First-principles data

DFT-r2SCAN run on Na3NbS4 (I-43m, #217) finished: calculated Kane energy of the transition across the least direct gap = 1.41 eV
DFT-r2SCAN run on Cs3AsO4 (I-42m, #121), gap: HSE06, wavelength: 589, thickness: 500 finished: calculated Kane energy of the transition across the least direct gap = 0.07 eV
r2SCAN+rVV10 run on Rb2ZrS3 (Cmcm), gap: HSE06, wavelength: 589, thickness: 500 finished: calculated Kane energy of the transition across the least direct gap = 0.77 eV
DFT-r2SCAN run on K2TeO3 (P-3) finished: calculated Kane energy of the transition across the least direct gap = 0.70 eV
DFT-r2SCAN run on BaHgO2 (P6322) finished: calculated Kane energy of the transition across the least direct gap = 0.01 eV
DFT-r2SCAN run on CsAgSnF6 (P312) finished: calculated Kane energy of the transition across the least direct gap = 0.02 eV
DFT-r2SCAN run on TiTa2O7 (Cm) finished: calculated Kane energy of the transition across the least direct gap = 0.27 eV
DFT-r2SCAN run on SrZnO2 (Pnma) finished: calculated Kane energy of the transition across the least direct gap = 1.69 eV
DFT-r2SCAN run on CdSb2Br2 (R-3m, #166) finished: calculated Kane energy of the transition across the least direct gap = 2.61 eV, calculated height of the onset of absorption above the band gap = 0.28 eV
r2SCAN+rVV10 run on Li4MoO5 (Cc, #9), gap: HSE06, wavelength: 1550, thickness: 500 finished: calculated Kane energy of the transition across the least direct gap = 0.01 eV
DFT-r2SCAN run on B3AsSe3S3 (Pa-3), gap: HSE06, wavelength: 589, thickness: 500 finished: calculated Kane energy of the transition across the least direct gap = 0.00 eV
r2SCAN+rVV10 run on K3Cu3As2 (R-3m, #166) finished: calculated Kane energy of the transition across the least direct gap = 2.50 eV